We ran HSE06+D3(BJ) on trigonal Sn4S5Se2Te in P3m1, trigonal ([11-20] axis strained uniaxially by -1.5%) and found that its theoretical energy gap is 0.00 eV.

When La2TaNbO8 in C2 (+0.8% biaxial strain in the (100) plane) is calculated with r2SCAN meta-GGA, the electron band mass is 2.68 m₀.

When tetragonal Lu5Se4P in I4/mmm, tetragonal is calculated with r²SCAN+D3(BJ), the D(E) averaged from about 0.2 eV below to about 0.2 eV above EF is 0.343 states/eV per atom.

We ran DFT (PBEsol) on tetragonal Mo-Ir-Pt compound MoIr3Pt4 in I4/mmm, tetragonal (in the MoCo3Pt4 lattice) and found that its R(589 nm) is 74.25 %, its RI at 589 nm is 3.090, its extinction coefficient at 589 nm is 5.591, its RI at 193 nm is 1.117 and its extinction coefficient at 193 nm is 2.112.

We ran DFT (PBEsol) on tetragonal Pd-Ni-Ag compound Pd6NiAg in P4/mmm, tetragonal ([001] axis strained uniaxially by -0.5%) and found that its mean ε_trans is 0.211 %.

When plattnerite (PbO2) ((001) plane strained biaxially by +3%) is calculated with HSE06 hybrid DFT, the strong optical absorption onset E_onset at 10 μm⁻¹ is 2.086 eV, the R(589 nm) is 19.05 %, the RI at 589 nm is 2.438, the extinction coefficient at 589 nm is 0.477, the RI at 193 nm is 1.835 and the extinction coefficient at 193 nm is 1.049. In experiments on unstrained PbO2 (tetragonal, P42/mnm), the refractive index is 2.229 (293 K).

We ran DFT (PBEsol) on monoclinic Na2LaSbTe3S in Pm, monoclinic and found that its formation enthalpy is -0.98 eV/atom.

When orthorhombic Mn-Fe-Pt-Ni compound MnFePtNi in Pmmm, orthorhombic is calculated with WC, the magnetic moment per atom is 0.00 μ_B/atom.

When rhombohedral iridium indium fluoride (IrInF6) in R-3m, rhombohedral is calculated with HSE06 hybrid DFT, the theoretical energy gap is 3.96 eV.

When rhombohedral iron platinum silicide (Fe3PtSi4) in R3, rhombohedral is calculated with r2SCAN meta-GGA, the magnetic moment per atom is 0.26 μ_B/atom.

When rhombohedral Ir-Pt-Ni-Al compound IrPtNi2Al4 in R-3m, rhombohedral is calculated with MS-PBEl, the formation enthalpy is -0.86 eV/atom.

We ran DFT (PBEsol) on tetragonal rubidium vanadium fluoride (Rb2VF4) in I4/mmm, tetragonal (120° spiral spin structure) and found that its magnetic moment per atom is 0.00 μ_B/atom.